Li2Co (R-3m) by r²SCAN => heat of formation 0.17 eV per atom
TiPt3Sb5 (P21) by r2SCAN+rVV10 => density ρ 10.48 g/cc, decomposition energy (negative if stable) 127 meV/atom, E_coh per atom 4.66 eV per atom
InTiWN₂ (P4mm, tetragonal) by r²SCAN => heat of formation -0.91 eV per atom
ZrSiSe₄ (P2₁/c, monoclinic) by r2SCAN+rVV10 => density ρ 4.56 g/cc, decomposition energy (negative if stable) 12 meV/atom, E_coh per atom 4.63 eV per atom
Cu₃RuO₅ (P4/nmm, tetragonal) by r²SCAN => density ρ 6.08 g/cc, decomposition energy (negative if stable) 194 meV/atom, E_coh per atom 4.29 eV per atom
manganese sesquioxide (Mn₂O₃) (C2/c, monoclinic) by r2SCAN+U => heat of formation -1.98 eV per atom; vs lab value: Mn2O3 (phase not stated): formation enthalpy -971.1 kJ/mol (298 K)
ZrNbMn₄ (R3m, rhombohedral), (022̄1) facet by r2SCAN+rVV10 => surface formation energy 2.28 J m⁻²
V₄O₅ (I4/m, tetragonal) by r2SCAN+U => computed electronic band gap 0.73 eV